The point defect Cu_C in dimolybdenum carbide (Mo₂C) (Pbcn) was studied in PBEsol on r2SCAN geometries (remark: not checked against measurements), where its defect formation energy of dissolved Cu, carbon chemical potential from diamond, Cu from its bulk equals 4.70 eV. Pt_S defect in a free-standing 1T-PtS₂ monolayer was studied in r2SCAN+rVV10 (remark: depends on the cell's size; not checked against measurements), where its formation energy when neutral (from fcc Pt and α-S) equals 2.13 eV, its E^f(q = 0) at the Pt-rich limit equals 1.58 eV and its E^f(q = 0) at the S-rich limit equals 3.23 eV. the reaction RuO(dmpd)* → Ru(dmpd)* + O* on Ru(10-15) (dmpd: 2,4-dimethylpentadienyl) was studied in optB88-vdW//rev-vdW-DF2 (remark: this method puts whole depositions too far uphill), where its reaction energy with each species adsorbed separately equals -0.56 eV. gaseous TiFCl3 (name: trichlorofluorotitanium) was studied in ωB97M-V//ωB97X-D3(BJ), where its Ti 3d component of the MO hosting the attached electron after geometry relaxation of the anion equals 72 %, its Cl 3p component of the MO hosting the attached electron after geometry relaxation of the anion equals 17 %, its fraction of the relaxed anion's excess-electron orbital outside the occupied free-atom shells equals 9 % and its rms radius of the anion orbital holding the extra electron after geometry relaxation equals 1.3 Å. Within r2SCAN with HSE06 band edges, the point defect Si_O in α-alumina (remark: an unsure finite-size correction) is found to have an E_ZPL (hole capture, initial charge +3) of 4.36 eV, a structural relaxation energy after a defect of charge +3 captures a hole of 1.34 eV, a mean phonon energy E_ph for capture of a hole by the +3 charge state of 83 meV, a HR factor S, lower limit (h⁺ capture, charge state +3) of 16.2, a crossing-point barrier for nonradiative multiphonon hole capture by the center in charge state +3 of 1.70 eV and an emission bandwidth at 300 K for hole capture by a center of charge +3 of 0.82 eV. Lu:HfO₂ in the antipolar Pbca phase, 12.5 cation% Lu, with compensating V_O on 3.12% of O sites (unstressed, disorder represented by a single Hf₂₈Lu₄O₆₂ quasirandom cell) was studied in r2SCAN+rVV10, where its Q_Bader(Lu), mean equals 2.22 e, its Q_Bader(Hf), mean equals 2.72 e and its Q_Bader(O), mean equals -1.37 e. a free-standing (110) film of 16 cation layers cut from zinc blende (F-43m) AlN (clean slab, indexed to a 4.4 × 4.4 × 4.4 Å bulk cell) was studied in one-shot HSE06 on r2SCAN+rVV10 orbitals and geometries (remark: this method missed its lab check; the k-mesh can miss a band edge), where its E_vac − E_VBM(bulk) averaged over both surfaces equals 7.01 eV. Within PBE0-D3(BJ)//ωB97X-D3(BJ), the gas-phase ion-pair formation e⁻ + SiH2Et → SiHEt⁺ + H⁻ + e⁻ (remark: not checked against measurements) is found to have a thermochemical threshold at 0 K of 10.23 eV.